DFT results

Crystal, Symmetry, Case, Method, Specific surface energy [J/m^2]
TaNi4Al3, Im-3m, "(111) surface, no spin", r2SCAN meta-GGA, 2.16
Fe3Ni2, "I4/mmm, #139", (105) face, r2SCAN meta-GGA, 2.33
HfSi2Zr2, "P4/mbm, #127", (210) face, r2SCAN meta-GGA, 2.28
Al7Au3Ho, "R-3c, #167", (10-11) face, r²SCAN+rVV10, 1.56
Mo7Tc, P4/mmm, (201) surface, r2SCAN meta-GGA, 3.18
O4SnZr, "P2/c, #13", (010) face, r2SCAN meta-GGA, 1.44
Sr4SnN4, P-1, (011) surface, r²SCAN+U, 0.86
S5Sc6, "C2/m, #12", (131) face, r2SCAN meta-GGA, 0.70
Sc3Al, P63/mmc, (10-12) surface, r2SCAN meta-GGA, 1.46
CuCd2GaTe4, I-4, (110) surface, r²SCAN+rVV10, 0.66
Ba2ThS4, Pbam, (101) surface, r²SCAN+rVV10, 0.73
Ba3LiO21Ta3Zr5, "Cmc21, #36", (310) face, r2SCAN meta-GGA, 1.23
distorted perovskite calcium hafnium sulfide, -, (001) face, r²SCAN+rVV10, 0.89
half-Heusler CoSbV, -, (100) face, r2SCAN meta-GGA, 1.44
NiSO4, Cmcm, (111) surface, r²SCAN+U, 0.71
Ba3N2Sb2Sr3, "P63/mmc, #194", (10-10) face, r²SCAN+rVV10, 0.72